| crystal | symmetry | case | functional | result |
|---|---|---|---|---|
| orthorhombic O3ScV | #73 | temperature: 300 | Boltzmann equation in PET-OMat, on a structure that the potential relaxed and DFT didn't | average phonon linewidth-to-frequency ratio at 300 K from the Boltzmann transport equation with a machine-learned interatomic potential 1.43 %; fractional contribution of the wave-like channel to κph at T = 300 K from the BTE using a machine-learning potential (MLP) 9.30 %; relative contribution of four-phonon processes to the scattering of heat-carrying modes at 300 K, from the Boltzmann transport equation with a machine-learned potential 2.7 %; phonon mean free path at which the normalized cumulative κL reaches 0.5 (BTE with an MLFF, T = 300 K) 59.0 nm |
| Mo2O3 | R-3c | temperature: 300 | Boltzmann equation in PET-MAD, on a structure that the potential relaxed and DFT didn't | average phonon linewidth-to-frequency ratio at 300 K from the Boltzmann transport equation with a machine-learned interatomic potential 0.86 %; fractional contribution of the wave-like channel to κph at T = 300 K from the BTE using a machine-learning potential (MLP) 1.17 %; relative contribution of four-phonon processes to the scattering of heat-carrying modes at 300 K, from the Boltzmann transport equation with a machine-learned potential 3.0 %; phonon mean free path at which the normalized cumulative κL reaches 0.5 (BTE with an MLFF, T = 300 K) 60.7 nm |
| α-copper(II) orthovanadate | #2 | temperature: 300 | Boltzmann equation in PET-OMat, on a structure that the potential relaxed and DFT didn't | average phonon linewidth-to-frequency ratio at 300 K from the Boltzmann transport equation with a machine-learned interatomic potential 2.40 %; fractional contribution of the wave-like channel to κph at T = 300 K from the BTE using a machine-learning potential (MLP) 7.25 %; relative contribution of four-phonon processes to the scattering of heat-carrying modes at 300 K, from the Boltzmann transport equation with a machine-learned potential 9.1 %; phonon mean free path at which the normalized cumulative κL reaches 0.5 (BTE with an MLFF, T = 300 K) 23.5 nm |
| trigonal CaCo2F6 | #162 | temperature: 300 | Boltzmann equation in PET-OMat, on a structure that the potential relaxed and DFT didn't | average phonon linewidth-to-frequency ratio at 300 K from the Boltzmann transport equation with a machine-learned interatomic potential 2.50 %; fractional contribution of the wave-like channel to κph at T = 300 K from the BTE using a machine-learning potential (MLP) 8.65 %; relative contribution of four-phonon processes to the scattering of heat-carrying modes at 300 K, from the Boltzmann transport equation with a machine-learned potential 7.8 %; phonon mean free path at which the normalized cumulative κL reaches 0.5 (BTE with an MLFF, T = 300 K) 16.4 nm |
| rhombohedral Sb2Se2Te | #160 | temperature: 300 | Boltzmann equation in PET-MAD, on a structure that the potential relaxed and DFT didn't | average phonon linewidth-to-frequency ratio at 300 K from the Boltzmann transport equation with a machine-learned interatomic potential 13.34 % |
| triclinic FeTiO3 (ferrous titanate) | #2 | temperature: 300, grain: 50 | Boltzmann equation in PET-OMat, on a structure that the potential relaxed and DFT didn't | average phonon linewidth-to-frequency ratio at 300 K from the Boltzmann transport equation with a machine-learned interatomic potential 3.83 %; fractional contribution of the wave-like channel to κph at T = 300 K from the BTE using a machine-learning potential (MLP) 12.19 %; relative contribution of four-phonon processes to the scattering of heat-carrying modes at 300 K, from the Boltzmann transport equation with a machine-learned potential 6.4 %; phonon mean free path at which the normalized cumulative κL reaches 0.5 (BTE with an MLFF, T = 300 K) 17.6 nm |
| A-site-ordered perovskite Cr4Cu3O12Y | - | temperature: 300 | Boltzmann equation in PET-OMat, on a structure that the potential relaxed and DFT didn't | average phonon linewidth-to-frequency ratio at 300 K from the Boltzmann transport equation with a machine-learned interatomic potential 2.30 %; fractional contribution of the wave-like channel to κph at T = 300 K from the BTE using a machine-learning potential (MLP) 10.15 %; relative contribution of four-phonon processes to the scattering of heat-carrying modes at 300 K, from the Boltzmann transport equation with a machine-learned potential 7.7 %; phonon mean free path at which the normalized cumulative κL reaches 0.5 (BTE with an MLFF, T = 300 K) 39.5 nm |
| La4AuTe3 | Cmmm | temperature: 300 | Boltzmann equation in PET-OMat, on a structure that the potential relaxed and DFT didn't | average phonon linewidth-to-frequency ratio at 300 K from the Boltzmann transport equation with a machine-learned interatomic potential 1.19 %; fractional contribution of the wave-like channel to κph at T = 300 K from the BTE using a machine-learning potential (MLP) 3.64 %; relative contribution of four-phonon processes to the scattering of heat-carrying modes at 300 K, from the Boltzmann transport equation with a machine-learned potential 14.9 %; phonon mean free path at which the normalized cumulative κL reaches 0.5 (BTE with an MLFF, T = 300 K) 26.2 nm |
| trigonal Cl6FeHf | #163 | temperature: 300 | Boltzmann equation in PET-OMat, on a structure that the potential relaxed and DFT didn't | average phonon linewidth-to-frequency ratio at 300 K from the Boltzmann transport equation with a machine-learned interatomic potential 7.20 %; fractional contribution of the wave-like channel to κph at T = 300 K from the BTE using a machine-learning potential (MLP) 11.00 %; relative contribution of four-phonon processes to the scattering of heat-carrying modes at 300 K, from the Boltzmann transport equation with a machine-learned potential 9.0 %; phonon mean free path at which the normalized cumulative κL reaches 0.5 (BTE with an MLFF, T = 300 K) 17.0 nm |
| wolframite-type manganese(II) tungstate | - | temperature: 300 | Boltzmann equation in PET-OMat, on a structure that the potential relaxed and DFT didn't | average phonon linewidth-to-frequency ratio at 300 K from the Boltzmann transport equation with a machine-learned interatomic potential 1.88 %; fractional contribution of the wave-like channel to κph at T = 300 K from the BTE using a machine-learning potential (MLP) 4.74 %; relative contribution of four-phonon processes to the scattering of heat-carrying modes at 300 K, from the Boltzmann transport equation with a machine-learned potential 4.5 %; phonon mean free path at which the normalized cumulative κL reaches 0.5 (BTE with an MLFF, T = 300 K) 21.6 nm |
| Pb2V3O9 | Cc | temperature: 300 | Boltzmann equation in PET-OMat, on a structure that the potential relaxed and DFT didn't | average phonon linewidth-to-frequency ratio at 300 K from the Boltzmann transport equation with a machine-learned interatomic potential 14.89 % |
| Mn7(PO4)6 | P-1 | temperature: 300 | Boltzmann equation in PET-OMat, on a structure that the potential relaxed and DFT didn't | average phonon linewidth-to-frequency ratio at 300 K from the Boltzmann transport equation with a machine-learned interatomic potential 5.57 %; fractional contribution of the wave-like channel to κph at T = 300 K from the BTE using a machine-learning potential (MLP) 51.76 %; relative contribution of four-phonon processes to the scattering of heat-carrying modes at 300 K, from the Boltzmann transport equation with a machine-learned potential 12.0 %; phonon mean free path at which the normalized cumulative κL reaches 0.5 (BTE with an MLFF, T = 300 K) 1.5 nm |
| rhombohedral FeF3 | R-3c | temperature: 300 | Boltzmann equation in PET-OMat, on a structure that the potential relaxed and DFT didn't | average phonon linewidth-to-frequency ratio at 300 K from the Boltzmann transport equation with a machine-learned interatomic potential 2.72 %; fractional contribution of the wave-like channel to κph at T = 300 K from the BTE using a machine-learning potential (MLP) 8.12 %; relative contribution of four-phonon processes to the scattering of heat-carrying modes at 300 K, from the Boltzmann transport equation with a machine-learned potential 12.8 %; phonon mean free path at which the normalized cumulative κL reaches 0.5 (BTE with an MLFF, T = 300 K) 8.9 nm |
| orthorhombic MgMn2O8Rh2 | #44 | temperature: 300, grain: 20 | Boltzmann equation in PET-OMat, on a structure that the potential relaxed and DFT didn't | average phonon linewidth-to-frequency ratio at 300 K from the Boltzmann transport equation with a machine-learned interatomic potential 0.98 %; fractional contribution of the wave-like channel to κph at T = 300 K from the BTE using a machine-learning potential (MLP) 1.72 %; relative contribution of four-phonon processes to the scattering of heat-carrying modes at 300 K, from the Boltzmann transport equation with a machine-learned potential 2.0 %; phonon mean free path at which the normalized cumulative κL reaches 0.5 (BTE with an MLFF, T = 300 K) 59.6 nm |
| rhombohedral AlO3V | #148 | temperature: 300 | Boltzmann equation in PET-OMat, on a structure that the potential relaxed and DFT didn't | average phonon linewidth-to-frequency ratio at 300 K from the Boltzmann transport equation with a machine-learned interatomic potential 1.15 %; fractional contribution of the wave-like channel to κph at T = 300 K from the BTE using a machine-learning potential (MLP) 3.05 %; relative contribution of four-phonon processes to the scattering of heat-carrying modes at 300 K, from the Boltzmann transport equation with a machine-learned potential 3.3 %; phonon mean free path at which the normalized cumulative κL reaches 0.5 (BTE with an MLFF, T = 300 K) 33.7 nm |
| UWO5 | P2221 | temperature: 300 | Boltzmann equation in PET-OMat, on a structure that the potential relaxed and DFT didn't | average phonon linewidth-to-frequency ratio at 300 K from the Boltzmann transport equation with a machine-learned interatomic potential 2.52 %; fractional contribution of the wave-like channel to κph at T = 300 K from the BTE using a machine-learning potential (MLP) 7.34 %; relative contribution of four-phonon processes to the scattering of heat-carrying modes at 300 K, from the Boltzmann transport equation with a machine-learned potential 7.2 %; phonon mean free path at which the normalized cumulative κL reaches 0.5 (BTE with an MLFF, T = 300 K) 19.2 nm |
| triclinic CuMn2O8P2 | #2 | temperature: 300 | Boltzmann equation in PET-OMat, on a structure that the potential relaxed and DFT didn't | average phonon linewidth-to-frequency ratio at 300 K from the Boltzmann transport equation with a machine-learned interatomic potential 2.04 %; fractional contribution of the wave-like channel to κph at T = 300 K from the BTE using a machine-learning potential (MLP) 4.17 %; relative contribution of four-phonon processes to the scattering of heat-carrying modes at 300 K, from the Boltzmann transport equation with a machine-learned potential 7.4 %; phonon mean free path at which the normalized cumulative κL reaches 0.5 (BTE with an MLFF, T = 300 K) 31.9 nm |
| monoclinic VOF2 (vanadyl difluoride) | #9 | temperature: 300 | Boltzmann equation in PET-OMat, on a structure that the potential relaxed and DFT didn't | average phonon linewidth-to-frequency ratio at 300 K from the Boltzmann transport equation with a machine-learned interatomic potential 2.44 %; fractional contribution of the wave-like channel to κph at T = 300 K from the BTE using a machine-learning potential (MLP) 6.34 %; relative contribution of four-phonon processes to the scattering of heat-carrying modes at 300 K, from the Boltzmann transport equation with a machine-learned potential 15.8 %; phonon mean free path at which the normalized cumulative κL reaches 0.5 (BTE with an MLFF, T = 300 K) 8.2 nm |
| orthorhombic B3CoV | #63 | temperature: 300 | Boltzmann equation in PET-MAD, on a structure that the potential relaxed and DFT didn't | average phonon linewidth-to-frequency ratio at 300 K from the Boltzmann transport equation with a machine-learned interatomic potential 0.53 %; fractional contribution of the wave-like channel to κph at T = 300 K from the BTE using a machine-learning potential (MLP) 0.41 %; relative contribution of four-phonon processes to the scattering of heat-carrying modes at 300 K, from the Boltzmann transport equation with a machine-learned potential 4.2 %; phonon mean free path at which the normalized cumulative κL reaches 0.5 (BTE with an MLFF, T = 300 K) 89.1 nm |
| monoclinic Gd2NaSe3 | #12 | temperature: 300 | Boltzmann equation in PET-OMat, on a structure that the potential relaxed and DFT didn't | average phonon linewidth-to-frequency ratio at 300 K from the Boltzmann transport equation with a machine-learned interatomic potential 1.48 %; relative contribution of four-phonon processes to the scattering of heat-carrying modes at 300 K, from the Boltzmann transport equation with a machine-learned potential 8.1 %; phonon mean free path at which the normalized cumulative κL reaches 0.5 (BTE with an MLFF, T = 300 K) 70.0 nm |
| monoclinic AgCdTe3Tl | #8 | temperature: 300 | Boltzmann equation in PET-MAD, on a structure that the potential relaxed and DFT didn't | average phonon linewidth-to-frequency ratio at 300 K from the Boltzmann transport equation with a machine-learned interatomic potential 5.20 %; fractional contribution of the wave-like channel to κph at T = 300 K from the BTE using a machine-learning potential (MLP) 6.14 %; relative contribution of four-phonon processes to the scattering of heat-carrying modes at 300 K, from the Boltzmann transport equation with a machine-learned potential 34.5 %; phonon mean free path at which the normalized cumulative κL reaches 0.5 (BTE with an MLFF, T = 300 K) 55.6 nm |
| monoclinic Ag2CoCuO4 | #10 | temperature: 300 | Boltzmann equation in PET-OMat, on a structure that the potential relaxed and DFT didn't | average phonon linewidth-to-frequency ratio at 300 K from the Boltzmann transport equation with a machine-learned interatomic potential 0.96 %; fractional contribution of the wave-like channel to κph at T = 300 K from the BTE using a machine-learning potential (MLP) 0.93 %; relative contribution of four-phonon processes to the scattering of heat-carrying modes at 300 K, from the Boltzmann transport equation with a machine-learned potential 11.9 %; phonon mean free path at which the normalized cumulative κL reaches 0.5 (BTE with an MLFF, T = 300 K) 39.2 nm |
| orthorhombic BeFe2O4 (beryllium ferrite) | #62 | temperature: 300 | Boltzmann equation in PET-OMat, on a structure that the potential relaxed and DFT didn't | average phonon linewidth-to-frequency ratio at 300 K from the Boltzmann transport equation with a machine-learned interatomic potential 1.50 %; fractional contribution of the wave-like channel to κph at T = 300 K from the BTE using a machine-learning potential (MLP) 4.00 %; relative contribution of four-phonon processes to the scattering of heat-carrying modes at 300 K, from the Boltzmann transport equation with a machine-learned potential 3.0 %; phonon mean free path at which the normalized cumulative κL reaches 0.5 (BTE with an MLFF, T = 300 K) 46.3 nm |
| monoclinic BCa2N | #14 | temperature: 300 | Boltzmann equation in PET-MAD, on a structure that the potential relaxed and DFT didn't | average phonon linewidth-to-frequency ratio at 300 K from the Boltzmann transport equation with a machine-learned interatomic potential 1.35 %; fractional contribution of the wave-like channel to κph at T = 300 K from the BTE using a machine-learning potential (MLP) 2.77 %; relative contribution of four-phonon processes to the scattering of heat-carrying modes at 300 K, from the Boltzmann transport equation with a machine-learned potential 6.0 %; phonon mean free path at which the normalized cumulative κL reaches 0.5 (BTE with an MLFF, T = 300 K) 25.9 nm |